With HSE06 hybrid DFT, we obtain for MoWPt8 (space group P4/m) a density of states N(E) averaged over approximately E_F ± 0.4 eV of 0.630 states/eV per atom, a modulus of rigidity (Hill average) of 116.4 GPa, a Hill-averaged Young's modulus of 309.1 GPa, an ω_max(Γ) of the simulation cell of 191.2 1/cm, a ΔH_mix relative to MoPt4 (I4/m) and WPt4 (I4/m) of 0.162 meV per atom and an isotropic Poisson ratio (VRH) of 0.328.
Calculations on Sn3Si4C3 (space group Cm) with DFT-LDA yield a density of states N(E) averaged over approximately E_F ± 0.4 eV of 0.169 states/eV per atom.
Calculations on Ba2FeGa (space group R3m) with r2SCAN meta-GGA yield a density of states N(E) averaged over approximately E_F ± 0.4 eV of 0.946 states/eV per atom and a highest spin moment of any atom of 3.036 Bohr magnetons.
Calculations on HfNb3Ta4Ge4 (space group Amm2) with HSE06 hybrid DFT yield a density of states N(E) averaged over approximately E_F ± 0.4 eV of 0.368 states/eV per atom.
With DFT (PBEsol), we obtain for LuTaSe4 (space group C2/c) a density of states N(E) averaged over approximately E_F ± 0.4 eV of 0.108 states/eV per atom, a modulus of rigidity (Hill average) of 31.08 GPa, a Hill-averaged Young's modulus of 81.34 GPa, an ω_max(Γ) of the simulation cell of 265.8 1/cm, an isotropic Poisson ratio (VRH) of 0.308 and a longitudinal acoustic velocity (polycrystalline average) of 3.749 km/s.
With r2SCAN meta-GGA, we obtain for IrNi2Cu (space group P4/mmm) a density of states N(E) averaged over approximately E_F ± 0.4 eV of 1.169 states/eV per atom and an ω_max(Γ) of the simulation cell of 273.1 1/cm.
With HSE06 hybrid DFT, we obtain for PtSi2 (space group Fm-3m) a density of states N(E) averaged over approximately E_F ± 0.4 eV of 0.217 states/eV per atom.
With DFT (PBEsol), we obtain for Rh3PdPt2O6 (space group C2/m) a density of states N(E) averaged over approximately E_F ± 0.4 eV of 0.255 states/eV per atom, a modulus of rigidity (Hill average) of 62.09 GPa, a Hill-averaged Young's modulus of 170.3 GPa, an ω_max(Γ) of the simulation cell of 681.8 1/cm, a ΔH_mix relative to RhPdO2 (R-3m) and RhPtO2 (R-3m) of 2.033 meV per atom and an isotropic Poisson ratio (VRH) of 0.372.
Calculations on V4CrFe3 (space group C2) with HSE06 hybrid DFT yield a density of states N(E) averaged over approximately E_F ± 0.4 eV of 0.483 states/eV per atom and an ω_max(Γ) of the simulation cell of 375.1 1/cm.
With rSCAN, we obtain for Y4HfZrP6 (space group Cmmm) a density of states N(E) averaged over approximately E_F ± 0.4 eV of 0.253 states/eV per atom.
Calculations on Mn3PtAs (space group P-4m2) with DFT (PBEsol) yield a density of states N(E) averaged over approximately E_F ± 0.4 eV of 0.765 states/eV per atom and an ω_max(Γ) of the simulation cell of 306.5 1/cm.
With DFT-LDA, we obtain for FePd3 (space group P4/mmm) a density of states N(E) averaged over approximately E_F ± 0.4 eV of 1.021 states/eV per atom and a highest spin moment of any atom of 3.247 Bohr magnetons. When FePd3 (Pm-3m) is measured, the ordered moment is 2.86 μB (for Fe, ordered alloy, neutron diffraction).
Calculations on CaY2Au3 (space group P4/mmm) with optB88-vdW yield a density of states N(E) averaged over approximately E_F ± 0.4 eV of 0.627 states/eV per atom.
With DFT (PBEsol), we obtain for V4MoAl (space group P4/mmm) a density of states N(E) averaged over approximately E_F ± 0.4 eV of 0.961 states/eV per atom.
Calculations on Hf5Sc3In (space group Fmm2) with HSE06 hybrid DFT yield a density of states N(E) averaged over approximately E_F ± 0.4 eV of 0.948 states/eV per atom and a ΔH_mix relative to Sc8In (I4/mmm) and Hf8In (I4/mmm) of 47.80 meV per atom.
With DFT-LDA, we obtain for Ca4La2AlInO2 (space group I4/mmm) a density of states N(E) averaged over approximately E_F ± 0.4 eV of 0.380 states/eV per atom and an ω_max(Γ) of the simulation cell of 329.7 1/cm.
With vdW-DF3-opt1, we obtain for Au6Zn2Cu (space group P-1) a density of states N(E) averaged over approximately E_F ± 0.4 eV of 0.292 states/eV per atom.
With HSE06 hybrid DFT, we obtain for Au3Sn2Pb (space group R32) a density of states N(E) averaged over approximately E_F ± 0.4 eV of 0.315 states/eV per atom.
With HSE12s, we obtain for LaHfGe (space group Fmmm) a density of states N(E) averaged over approximately E_F ± 0.4 eV of 1.010 states/eV per atom.
Calculations on WTi2O6 (space group C2) with BLYP yield a density of states N(E) averaged over approximately E_F ± 0.4 eV of 0.525 states/eV per atom, a spin polarisation near the Fermi level of 7.81 % and a highest spin moment of any atom of 0.519 Bohr magnetons.
Calculations on CoSn2 (space group Fm-3m) with DFT (PBEsol) yield a density of states N(E) averaged over approximately E_F ± 0.4 eV of 0.664 states/eV per atom.
With HISS, we obtain for WSi5C6 (space group P3m1) a density of states N(E) averaged over approximately E_F ± 0.4 eV of 0.116 states/eV per atom, a modulus of rigidity (Hill average) of 183.0 GPa, a Hill-averaged Young's modulus of 441.6 GPa, an elastic constant C11 of 537.7 GPa, an elastic constant C12 of 134.4 GPa and an elastic constant C13 of 81.71 GPa.
With MS-B86bl, we obtain for In4Al2NSb5 (space group Pm) a density of states N(E) averaged over approximately E_F ± 0.4 eV of 0.161 states/eV per atom.
With r2SCAN meta-GGA, we obtain for Co2HfGa (space group P4/mmm) a density of states N(E) averaged over approximately E_F ± 0.4 eV of 0.655 states/eV per atom and an ω_max(Γ) of the simulation cell of 242.1 1/cm.